Computed values

A pair made of substitutional Si on the In site and substitutional N on the O site in bixbyite indium oxide (energetically preferred configuration in each charge state) was studied in HSE06 (remark: the supercell may bias an open shell's anisotropy; not checked against measurements), where its (+4/+3) charge transition level above the VBM at -1.5% hydrostatic volume change equals 1.078 eV, its (+4/+3) charge transition level above the VBM at +1.5% hydrostatic volume change equals 1.401 eV, its thermodynamic transition level +4/+3 above the valence band edge for -2% biaxial strain on (001), in the most stable defect orientation equals 1.052 eV, its thermodynamic transition level +4/+3 above the valence band edge for +2% biaxial strain on (001), in the most stable defect orientation equals 1.534 eV, its ε(+4/+3) − E_VBM for the lowest-energy orientation under [110] uniaxial stress at -1% strain equals 1.179 eV and its ε(+4/+3) − E_VBM for the lowest-energy orientation under [110] uniaxial stress at +1% strain equals 1.266 eV. Within HSE06, a pair made of a Sb vacancy and substitutional Si on the Sb site in gallium antimonide (energetically preferred configuration in each charge state) (remark: a charge isn't stable at this strain; not checked against measurements) is found to have a (+2/0) charge transition level above the VBM at -1.5% hydrostatic volume change of -0.022 eV, a thermodynamic transition level +2/0 above the valence band edge for -2% biaxial strain on (001), in the most stable defect orientation of -0.229 eV and an ε(+2/0) − E_VBM for the lowest-energy orientation under [110] uniaxial stress at -1% strain of -0.059 eV. Within HSE06, a pair made of substitutional Si on the Al site and substitutional N on the O site in theta-alumina (energetically preferred configuration in each charge state) (remark: the pair may not be bound; the supercell may bias an open shell's anisotropy; not checked against measurements) is found to have a (+2/+1) charge transition level above the VBM at -1.5% hydrostatic volume change of 0.457 eV, a (+2/+1) charge transition level above the VBM at +1.5% hydrostatic volume change of 0.539 eV, a thermodynamic transition level ε(+2/+1) relative to the valence band maximum under -2% biaxial strain in the (001) plane of 0.164 eV, a thermodynamic transition level ε(+2/+1) relative to the valence band maximum under +2% biaxial strain in the (001) plane of 0.809 eV, a thermodynamic transition level ε(+2/+1) relative to the valence band maximum, uniaxial stress along [100] giving -1% strain of 0.393 eV and a thermodynamic transition level ε(+2/+1) relative to the valence band maximum, uniaxial stress along [100] giving +1% strain of 0.601 eV. Al on Zr's site next to Ti on Hf's site in HfZrO4 in Pc (an ordered alloy, in its lowest form at each charge) was studied in HSE06 (remark: the supercell may bias an open shell's anisotropy; a doubtful electronic state; its two charges lie on unlike sites or axes; it may have changed its form; not checked against measurements), where its (-1/-2) charge transition level above the VBM at -1.5% hydrostatic volume change equals 4.039 eV. Al on Ge's site next to Ga on Ge's site in rutile GeO2 in P42/mnm (in its lowest form at each charge) was studied in HSE06 (remark: the pair may not be bound; the supercell may bias an open shell's anisotropy; not checked against measurements), where its (-1/-2) charge transition level above the VBM at -1.5% hydrostatic volume change equals 0.868 eV, its (-1/-2) charge transition level above the VBM at +1.5% hydrostatic volume change equals 0.833 eV, its thermodynamic transition level ε(-1/-2) relative to the valence band maximum under -2% biaxial strain in the (001) plane equals 0.905 eV, its thermodynamic transition level ε(-1/-2) relative to the valence band maximum under +2% biaxial strain in the (001) plane equals 0.799 eV, its thermodynamic transition level ε(-1/-2) relative to the valence band maximum, uniaxial stress along [100] giving -1% strain equals 0.865 eV and its thermodynamic transition level ε(-1/-2) relative to the valence band maximum, uniaxial stress along [100] giving +1% strain equals 0.849 eV. A pair made of substitutional Ti on the Ga site and substitutional Li on the Ga site in monoclinic gallium oxide (energetically preferred configuration in each charge state) was studied in HSE06 (remark: the supercell may bias an open shell's anisotropy; not checked against measurements), where its (+1/0) charge transition level above the VBM at -1.5% hydrostatic volume change equals 0.989 eV, its (+1/0) charge transition level above the VBM at +1.5% hydrostatic volume change equals 1.050 eV, its thermodynamic transition level ε(+1/0) relative to the valence band maximum under -2% biaxial strain in the (001) plane equals 0.914 eV, its thermodynamic transition level ε(+1/0) relative to the valence band maximum under +2% biaxial strain in the (001) plane equals 1.058 eV, its thermodynamic transition level ε(+1/0) relative to the valence band maximum, uniaxial stress along [100] giving -1% strain equals 0.984 eV and its thermodynamic transition level ε(+1/0) relative to the valence band maximum, uniaxial stress along [100] giving +1% strain equals 1.057 eV. Within HSE06, Re on In's site in zinc-blende InP in F-43m (in its lowest form at each charge) is found to have a (+2/+1) charge transition level above the VBM at -1.5% hydrostatic volume change of 0.167 eV, a (+2/+1) charge transition level above the VBM at +1.5% hydrostatic volume change of 0.233 eV, a thermodynamic transition level ε(+2/+1) relative to the valence band maximum under -2% biaxial strain in the (001) plane of 0.092 eV, a thermodynamic transition level ε(+2/+1) relative to the valence band maximum under +2% biaxial strain in the (001) plane of 0.122 eV, a thermodynamic transition level ε(+2/+1) relative to the valence band maximum, uniaxial stress along [110] giving -1% strain of 0.139 eV and a thermodynamic transition level ε(+2/+1) relative to the valence band maximum, uniaxial stress along [110] giving +1% strain of 0.179 eV. Within HSE06, substitutional Pt in germanium (energetically preferred configuration in each charge state) (remark: the spin is unsure) is found to have a (0/-1) charge transition level above the VBM at -1.5% hydrostatic volume change of 0.500 eV, a (0/-1) charge transition level above the VBM at +1.5% hydrostatic volume change of 0.480 eV, a thermodynamic transition level 0/-1 above the valence band edge for -2% biaxial strain on (001), in the most stable defect orientation of 0.514 eV, a thermodynamic transition level 0/-1 above the valence band edge for +2% biaxial strain on (001), in the most stable defect orientation of 0.229 eV, an ε(0/-1) − E_VBM for the lowest-energy orientation under [110] uniaxial stress at -1% strain of 0.450 eV and an ε(0/-1) − E_VBM for the lowest-energy orientation under [110] uniaxial stress at +1% strain of 0.422 eV. A pair made of substitutional Ti on the Si site and substitutional Mg on the Si site in beta-silicon nitride (energetically preferred configuration in each charge state) was studied in HSE06 (remark: the supercell may bias an open shell's anisotropy; not checked against measurements), where its (-1/-2) charge transition level above the VBM at -1.5% hydrostatic volume change equals 1.329 eV, its (-1/-2) charge transition level above the VBM at +1.5% hydrostatic volume change equals 1.320 eV, its thermodynamic transition level ε(-1/-2) relative to the valence band maximum under -2% biaxial strain in the (001) plane equals 1.247 eV, its thermodynamic transition level ε(-1/-2) relative to the valence band maximum under +2% biaxial strain in the (001) plane equals 1.425 eV, its ε(-1/-2) − E_VBM for the lowest-energy orientation under [100] uniaxial stress at -1% strain equals 1.302 eV and its ε(-1/-2) − E_VBM for the lowest-energy orientation under [100] uniaxial stress at +1% strain equals 1.339 eV. Within HSE06, Si on C's site next to Ti on Si's site in 4H-SiC in P63mc (in its lowest form at each charge) (remark: not checked against measurements) is found to have a (0/-1) charge transition level above the VBM at -1.5% hydrostatic volume change of 2.958 eV, a (0/-1) charge transition level above the VBM at +1.5% hydrostatic volume change of 2.896 eV, a thermodynamic transition level ε(0/-1) relative to the valence band maximum under -2% biaxial strain in the (001) plane of 2.868 eV, a thermodynamic transition level ε(0/-1) relative to the valence band maximum under +2% biaxial strain in the (001) plane of 2.787 eV, an ε(0/-1) − E_VBM for the lowest-energy orientation under [100] uniaxial stress at -1% strain of 2.853 eV and an ε(0/-1) − E_VBM for the lowest-energy orientation under [100] uniaxial stress at +1% strain of 2.871 eV. A pair made of substitutional W on the Hf site and substitutional La on the Hf site in monoclinic hafnium oxide (energetically preferred configuration in each charge state) was studied in HSE06 (remark: the supercell may bias an open shell's anisotropy; not checked against measurements), where its (0/-1) charge transition level above the VBM at -1.5% hydrostatic volume change equals 3.801 eV, its (0/-1) charge transition level above the VBM at +1.5% hydrostatic volume change equals 3.682 eV, its thermodynamic transition level ε(0/-1) relative to the valence band maximum under +2% biaxial strain in the (001) plane equals 3.631 eV, its thermodynamic transition level ε(0/-1) relative to the valence band maximum, uniaxial stress along [100] giving -1% strain equals 3.779 eV and its thermodynamic transition level ε(0/-1) relative to the valence band maximum, uniaxial stress along [100] giving +1% strain equals 3.677 eV. Within HSE06, a pair made of substitutional S on the As site and substitutional Cu on the Ga site in gallium arsenide (energetically preferred configuration in each charge state) is found to have a (0/-1) charge transition level above the VBM at -1.5% hydrostatic volume change of 0.230 eV, a (0/-1) charge transition level above the VBM at +1.5% hydrostatic volume change of 0.237 eV, a thermodynamic transition level 0/-1 above the valence band edge for -2% biaxial strain on (001), in the most stable defect orientation of 0.223 eV, a thermodynamic transition level 0/-1 above the valence band edge for +2% biaxial strain on (001), in the most stable defect orientation of 0.170 eV, an ε(0/-1) − E_VBM for the lowest-energy orientation under [110] uniaxial stress at -1% strain of 0.225 eV and an ε(0/-1) − E_VBM for the lowest-energy orientation under [110] uniaxial stress at +1% strain of 0.217 eV. A pair made of substitutional Na on the Mg site and substitutional B on the Mg site in magnesium oxide (energetically preferred configuration in each charge state) was studied in HSE06 (remark: the supercell may bias an open shell's anisotropy; not checked against measurements), where its (+1/0) charge transition level above the VBM at -1.5% hydrostatic volume change equals 0.275 eV, its (+1/0) charge transition level above the VBM at +1.5% hydrostatic volume change equals 0.351 eV, its thermodynamic transition level +1/0 above the valence band edge for -2% biaxial strain on (001), in the most stable defect orientation equals 0.195 eV, its thermodynamic transition level +1/0 above the valence band edge for +2% biaxial strain on (001), in the most stable defect orientation equals 0.396 eV, its ε(+1/0) − E_VBM for the lowest-energy orientation under [110] uniaxial stress at -1% strain equals 0.258 eV and its ε(+1/0) − E_VBM for the lowest-energy orientation under [110] uniaxial stress at +1% strain equals 0.286 eV. A pair made of substitutional Li on the Be site and substitutional B on the Be site in wurtzite beryllium oxide (energetically preferred configuration in each charge state) was studied in HSE06 (remark: the pair may not be bound; its two charges lie on unlike sites or axes; not checked against measurements), where its (0/-2) charge transition level above the VBM at -1.5% hydrostatic volume change equals 8.078 eV, its (0/-2) charge transition level above the VBM at +1.5% hydrostatic volume change equals 7.874 eV, its thermodynamic transition level ε(0/-2) relative to the valence band maximum under -2% biaxial strain in the (001) plane equals 8.192 eV, its thermodynamic transition level ε(0/-2) relative to the valence band maximum under +2% biaxial strain in the (001) plane equals 7.631 eV, its ε(0/-2) − E_VBM for the lowest-energy orientation under [100] uniaxial stress at -1% strain equals 7.996 eV and its ε(0/-2) − E_VBM for the lowest-energy orientation under [100] uniaxial stress at +1% strain equals 7.897 eV. Within HSE06, Hf on La's site next to interstitial O in hexagonal La2O3 in P-3m1 (in its lowest form at each charge) (remark: not checked against measurements) is found to have a (+1/-1) charge transition level above the VBM at -1.5% hydrostatic volume change of 1.920 eV, a (+1/-1) charge transition level above the VBM at +1.5% hydrostatic volume change of 1.879 eV, a thermodynamic transition level ε(+1/-1) relative to the valence band maximum under -2% biaxial strain in the (001) plane of 1.833 eV, a thermodynamic transition level ε(+1/-1) relative to the valence band maximum under +2% biaxial strain in the (001) plane of 1.868 eV, an ε(+1/-1) − E_VBM for the lowest-energy orientation under [100] uniaxial stress at -1% strain of 1.892 eV and an ε(+1/-1) − E_VBM for the lowest-energy orientation under [100] uniaxial stress at +1% strain of 1.907 eV. A pair made of substitutional Hf on the Y site and substitutional Al on the Y site in C-type yttrium oxide (energetically preferred configuration in each charge state) was studied in HSE06 (remark: the supercell may bias an open shell's anisotropy; unreliable, as a carrier is only weakly bound; not checked against measurements), where its (0/-1) charge transition level above the VBM at -1.5% hydrostatic volume change equals 5.551 eV, its (0/-1) charge transition level above the VBM at +1.5% hydrostatic volume change equals 5.197 eV, its thermodynamic transition level 0/-1 above the valence band edge for -2% biaxial strain on (001), in the most stable defect orientation equals 5.522 eV, its thermodynamic transition level 0/-1 above the valence band edge for +2% biaxial strain on (001), in the most stable defect orientation equals 4.994 eV, its ε(0/-1) − E_VBM for the lowest-energy orientation under [110] uniaxial stress at -1% strain equals 5.405 eV and its ε(0/-1) − E_VBM for the lowest-energy orientation under [110] uniaxial stress at +1% strain equals 5.340 eV. Within HSE06, a pair made of a Ga vacancy and substitutional Si on the Ga site in gallium phosphide (energetically preferred configuration in each charge state) (remark: not checked against measurements) is found to have a (-1/-2) charge transition level above the VBM at -1.5% hydrostatic volume change of 0.858 eV, a (-1/-2) charge transition level above the VBM at +1.5% hydrostatic volume change of 0.889 eV, a thermodynamic transition level -1/-2 above the valence band edge for +2% biaxial strain on (001), in the most stable defect orientation of 0.768 eV, an ε(-1/-2) − E_VBM for the lowest-energy orientation under [110] uniaxial stress at -1% strain of 0.841 eV and an ε(-1/-2) − E_VBM for the lowest-energy orientation under [110] uniaxial stress at +1% strain of 0.861 eV. P on Si's site next to P on Si's site in ZrSiO4 in I41/amd (in its lowest form at each charge) was studied in HSE06 (remark: the pair may not be bound; not checked against measurements), where its (+2/0) charge transition level above the VBM at -1.5% hydrostatic volume change equals 5.469 eV, its (+2/0) charge transition level above the VBM at +1.5% hydrostatic volume change equals 5.348 eV, its thermodynamic transition level ε(+2/0) relative to the valence band maximum under -2% biaxial strain in the (001) plane equals 5.415 eV, its thermodynamic transition level ε(+2/0) relative to the valence band maximum under +2% biaxial strain in the (001) plane equals 5.397 eV, its ε(+2/0) − E_VBM for the lowest-energy orientation under [100] uniaxial stress at -1% strain equals 5.409 eV and its ε(+2/0) − E_VBM for the lowest-energy orientation under [100] uniaxial stress at +1% strain equals 5.410 eV. A pair made of substitutional F on the N site and substitutional Be on the Ga site in gallium nitride (energetically preferred configuration in each charge state) was studied in HSE06 (remark: not checked against measurements), where its (+1/-1) charge transition level above the VBM at -1.5% hydrostatic volume change equals 3.077 eV, its (+1/-1) charge transition level above the VBM at +1.5% hydrostatic volume change equals 3.089 eV, its thermodynamic transition level ε(+1/-1) relative to the valence band maximum under -2% biaxial strain in the (001) plane equals 2.977 eV, its ε(+1/-1) − E_VBM for the lowest-energy orientation under [100] uniaxial stress at -1% strain equals 2.982 eV and its ε(+1/-1) − E_VBM for the lowest-energy orientation under [100] uniaxial stress at +1% strain equals 3.040 eV. Within HSE06, a pair made of substitutional N on the O site and substitutional B on the Si site in low quartz (silica) (energetically preferred configuration in each charge state) (remark: the spin is unsure; the supercell may bias an open shell's anisotropy; not checked against measurements) is found to have a (0/-1) charge transition level above the VBM at -1.5% hydrostatic volume change of 3.414 eV, a (0/-1) charge transition level above the VBM at +1.5% hydrostatic volume change of 3.436 eV, a thermodynamic transition level ε(0/-1) relative to the valence band maximum under -2% biaxial strain in the (001) plane of 3.417 eV, a thermodynamic transition level ε(0/-1) relative to the valence band maximum under +2% biaxial strain in the (001) plane of 3.420 eV, an ε(0/-1) − E_VBM for the lowest-energy orientation under [100] uniaxial stress at -1% strain of 3.425 eV and an ε(0/-1) − E_VBM for the lowest-energy orientation under [100] uniaxial stress at +1% strain of 3.410 eV. Within HSE06, substitutional Rh on the Sn site in rutile tin dioxide (energetically preferred configuration in each charge state) (remark: the supercell may bias an open shell's anisotropy; not checked against measurements) is found to have a (0/-1) charge transition level above the VBM at -1.5% hydrostatic volume change of 2.266 eV, a (0/-1) charge transition level above the VBM at +1.5% hydrostatic volume change of 2.151 eV, a thermodynamic transition level ε(0/-1) relative to the valence band maximum under -2% biaxial strain in the (001) plane of 2.338 eV, a thermodynamic transition level ε(0/-1) relative to the valence band maximum under +2% biaxial strain in the (001) plane of 2.097 eV, a thermodynamic transition level ε(0/-1) relative to the valence band maximum, uniaxial stress along [100] giving -1% strain of 2.222 eV and a thermodynamic transition level ε(0/-1) relative to the valence band maximum, uniaxial stress along [100] giving +1% strain of 2.197 eV.